DFT results

compound & symmetry & case & functional & remark & result & lab value \\
\hline
Mg2GeSe4 & I-42m & (101) surface, 5.2 Å film & hybrid DFT (HSE06) & - & theoretical band-gap energy 3.32 eV & bulk Mg2GeSe4 (orthorhombic, Pnma): band gap 2.02 eV (single crystal) \\
Ge4S2SeTe (010) & P21/m & thickness t = 9.8 Å & hybrid DFT (HSE06) & - & theoretical lowest direct band-gap energy E_dir 0.866 eV & - \\
calcium peroxide (CaO2) & Pna21 & (100) slab, thickness t = 3.5 Å & PBEsol+D3(BJ) & doubtful: it includes the strain energy of another functional's geometry & surface energy γ 1.26 J/m^2 & - \\
Sc4AsTe4 & I4/m & - & r2SCAN+SOC & - & formation energy from the elements -1.40 eV atom⁻¹ & - \\
TaWS3Se & P1 & - & DFT (LDA) & - & electronic DOS in a window of about ±0.4 eV centered on the Fermi energy 0.471 states/eV per atom & - \\
Sr3NiIrO6 & R-3c & Al_Ni, 1 in every 4 substituted & DFT (r2SCAN) & - & net magnetic moment of the simulation cell (spin only) 8.938 Bohr magnetons; largest single-site spin moment (m_max) 1.654 Bohr magnetons & - \\
tin(II) oxalate (SnC2O4) & C2/c & P_C, 1 in every 12 substituted & PET-OMat-S (machine-learned potential) & doubtful: it includes the strain energy of another functional's geometry & substitution energy -0.01 eV & - \\
PdFeCl4 & I-4 & V_Cl (q = 0), 24-atom simulation cell & DFT (r2SCAN) & - & mean outward NN displacement Δr around the defect 0.628 Å; maximum atomic displacement in the host lattice 1.246 Å & - \\
V5P3 & P63/mcm & - & DFT (r2SCAN) & - & electronic DOS in a window of about ±0.4 eV centered on the Fermi energy 0.823 states/eV per atom & - \\
Ge2HfTiO6 & R3m & V_Ge (q = 0) (site 2 of 2), 40-atom simulation cell & DFT-PBEsol & - & theoretical maximum bandgap in the neighbourhood of the Fermi energy 1.682 eV; theoretical energy separation between the highest filled and lowest empty states 1.682 eV & - \\
K2CdSbH (010) & P21/m & thickness t = 7.2 Å & HSEsol & - & theoretical lowest direct band-gap energy E_dir 1.828 eV & - \\
PoS2 & Fm-3m & - & DFT-PBEsol & - & electronic DOS in a window of about ±0.4 eV centered on the Fermi energy 0.291 states/eV per atom & - \\